the abstraction reaction Ta(CH₃)₃Cl₂ + H → Ta(CH₃)₃Cl + HCl in the gas phase was studied in ωB97X-D3(BJ), where its Ta Hirshfeld charge (first product) equals 0.62 e, its r(H–Cl) for the bond formed in the second product equals 1.28 Å and its MBO(H–Cl) for the new bond in the second product equals 0.99.
Within ωB97X-D3(BJ), the homogeneous gas reaction Ta(CH₃)₃Cl₂ + SiH₃ → Ta(CH₃)₃Cl + SiH₃Cl (abstraction route) is found to have a Ta Hirshfeld charge (first product) of 0.62 e, a r(Si–Cl) for the bond formed in the second product of 2.05 Å, a MBO(Si–Cl) for the new bond in the second product of 1.13 and a Hirshfeld charge of the silicon atom in the second product of 0.34 e.